First-principles data

[r2SCAN] ScRhAu2 [P4/mmm]: average interband ε₂ between 800 and 2500 nm = 20
[r²SCAN+rVV10] BaPtAuBi2 [P21/m]: average interband ε₂ between 800 and 2500 nm = 32
[r2SCAN] YCo2P2 [P4/nmm]: average interband ε₂ between 800 and 2500 nm = 23
[r2SCAN] MnAu6Ge [I4/mmm]: average interband ε₂ between 800 and 2500 nm = 43
[r2SCAN] V5Si3 [I4/mcm]: average interband ε₂ between 800 and 2500 nm = 43
[r2SCAN] Y3Zn2In4 [C2/m]: average interband ε₂ between 800 and 2500 nm = 24
[r2SCAN] PdPt6Zn5 [Immm]: average interband ε₂ between 800 and 2500 nm = 33
[r2SCAN] V4AgGaC2 [P-6m2]: average interband ε₂ between 800 and 2500 nm = 40